- hydroxyl-terminated monoclinic-phase HfO2(001) carrying 7.6 bridging OH groups per nm², after 7.6 OH groups per nm² were each replaced by one Cl, in-plane supercell area: 1.05 nm2: r2SCAN+rVV10 avg. Bader partial charge prior to modification, surface Hf binding 2 added Cl 2.71 e, mean net atomic charge (Bader) after modification, surface Hf with 2 added Cl neighbors 2.64 e, initial mean bond distance to back-bonded O neighbors, intact bonds, for surface Hf that takes up 2 added Cl 2.154 Å, mean bond distance from surface Hf carrying 2 added Cl to its back-bonded O neighbors, intact bonds, after modification 2.086 Å
- AlN(10-10), with one OH on each top Al and one H on each top N, after adsorbing 8.6 HF per nm², in-plane supercell area: 0.93 nm2: r2SCAN+rVV10 (remark: a rebuilt layer, which a real surface needn't reach; the starting surface has a lower form) Bader charge before modification (mean), lifted surface N bonded to 1 added H -2.09 e, Bader charge after modification (mean), lifted surface N bonded to 1 added H -1.30 e, average pre-modification N–Al bond distance over the unbroken backbonds of lifted surface N coordinated to 1 added H 1.897 Å, mean interatomic distance r(N–Al) in the modified structure for intact back bonds of outward-displaced surface N coordinated by 1 added H 2.013 Å